Within r2SCAN+rVV10 on r2SCAN geometries, one impact of a neutral 15 eV Ar atom on bare amorphous Al2O3 (incident along the normal, aimed at a point 0.1 Å from the middle of the widest gap between the top atoms, on a line that passes 0.60 Å from O 1.6 Å below the top and 1.78 Å from Al 1.7 Å below the top, slab at 0 K, at the moment of the greatest force on the projectile) (remark: not checked against measurements; one trajectory, not a mean; a learned potential made the glass) is found to have an E_pot relative to the resting slab plus the isolated projectile of 5.44 eV.
Within rev-vdW-DF2, the band of the antisymmetric Ir-O stretch of O bonded to three Ir (2 modes per cell) at the reacting site after the step MoO2Cl2 → MoOCl2* + O* on Ir(111) (clean) (cell area 1.0 nm²) (remark: not checked against measurements; the product may have lower forms) is found to have an IR intensity per cell from the dynamic dipole normal to the surface of 0.3 km/mol.
Ar at an interstitial site in α-MoO₃ (Pnma, #62) was studied in HSE06 hybrid DFT (remark: a lower state may be missing; the carriers may be the host's own; a less sure level; the host's gap is unsure; this method missed its lab check), where its ε(2+/0) − E_v equals 1.70 eV and its E_c − ε(2+/0) equals 1.82 eV.
Within HSE06 hybrid DFT, an Au dopant on a Hf site in HfZrO₄ (Pc, #7) (overall spin moment 0 μB when the defect charge is -3, 1 μB when it is -4) (remark: it has rearranged away from the named sites; one charge is never the lowest (negative U)) is found to have an ε(3-/4-) − E_v of 5.26 eV and an E_c − ε(3-/4-) of 0.36 eV.
AB-type thermal ALD of PtSi (A = Pt(acac)2, B = SiH₃N(CH₃)₂) on Si-terminated PtSi(011) (cell axes b < a < c) (doses: 10 Pa for 2 s then 100 Pa for 10 s, with 5 s purges, acac: acetylacetonate) was studied in a mean-field microkinetic model on optB88-vdW//rev-vdW-DF2 (worse than guessing on published processes) (remark: this model missed its lab check; the model has no sink for the precursor's carbon, so any that stays limits growth; saturation is unsure, as dense layers rebuild the surface; no growth of PtSi, with solid SiO2 favoured; that may be false, as this functional puts deposition too far uphill), where its net GPC (Pt, 100 °C) equals 0.019 atoms/nm² and its net GPC (Si, 100 °C) equals 0.022 atoms/nm².
Within r2SCAN with HSE06 band edges, Ni at an interstitial site in C-type Y₂O₃ (at the chemical-potential limit giving the lowest formation energy, Δμ(Ni) = 0 eV (elemental reference)) (remark: a lower state may be missing; not checked against measurements) is found to have a midgap formation energy of 2.50 eV.
Within BEEF-vdW on rev-vdW-DF2 geometries, an ordered monolayer of the thiol C6H6S (R-SH → RS* + ½ H2, R = phenyl) on bare tetragonal W2N(001), of the β-Mo2N type (3.64 molecules per nm², 2 per cell) (remark: this kind of calculation missed its lab check; such changes were mostly too negative; a ring has leant over, and binds through its carbons) is found to have a WF shift vs. uncoated substrate of -0.91 eV.
Diffusion of interstitial Ca in A-type La₂O₃ (path: the lowest for long-range travel within one plane, charge +2) was studied in r2SCAN meta-GGA (remark: not checked against measurements), where its migration energy equals 1.62 eV, its pressure derivative of the migration barrier, dE_m/dP equals 19.6 Å^3, its rate of change of the diffusion barrier with equibiaxial tensile strain in the (001) plane equals 254 meV/%, its minimum strain derivative of the migration barrier over orientations, uniaxial stress along [100] (tensile strain positive) equals 19 meV/% and its (∂E_m/∂ε)_max over orientations, uniaxial stress along [100], tension positive equals 68 meV/%.
SiHCl₃ + PH₃ → PH₂SiCl₃ + H₂ (gas-phase protonolysis) was studied in transition-state theory with Eckart tunneling on ωB97M-V//ωB97X-D3(BJ) (remark: this method missed its lab check on rates), where its log₁₀ reaction probability per collision (100 °C, high-pressure limit) equals -36.9, its log₁₀ reaction probability per collision (200 °C, high-pressure limit) equals -30.4, its log₁₀ reaction probability per collision (300 °C, high-pressure limit) equals -25.9 and its log₁₀ reaction probability per collision (400 °C, high-pressure limit) equals -22.6.
Within transition-state theory on HSE06-D3(BJ)//r2SCAN+rVV10, the reaction O-Fe(C5H5)* + H2S → O-Fe(SH)* + CpH (co-reactant's ligand exchange; following O-H* + FeCp2 → O-Fe(C5H5)* + CpH; the grafted Fe is bonded to one O and one OH of the surface) on low-cristobalite SiO₂(101) with 4.9 single silanol groups per square nanometre (1.63 nm² surface cell) (remark: r2SCAN+rVV10 missed its lab check on barriers; the products lie above the transition state) is found to have a log10 k (s⁻¹) for barrier crossing from the adsorbed state, 300 °C of 8.6 and a log10 k (s⁻¹) for barrier crossing from the adsorbed state, 400 °C of 9.2.
Within r2SCAN meta-GGA, Sb at an Si lattice site, negative Frank partial (vacancy type), in Si (Fd3̄m, #227) (Burgers vector 1/3⟨111⟩, line along ⟨110⟩, fault plane (111), core structure: 5/7 ring, with every atom fourfold, one defect per 15.4 Å of line) (remark: this method missed its lab check) is found to have a segregation energy to the dislocation with E_F at VBM + 0.15 eV, sign chosen so that positive means attraction of 0.49 eV and a segregation energy to the dislocation with E_F at VBM + 0.54 eV, sign chosen so that positive means attraction of 0.49 eV.
A free-standing 1.28 nm thick (0001) film of WC (P-6m2) (9 atomic layers, both faces W-terminated, with 6.8 H atoms/nm² adsorbed in an ordered layer on the top face) was studied in RPBE on rescaled r2SCAN geometries, where its density of states at the Fermi energy per conductor atom equals 0.286 states/(eV atom).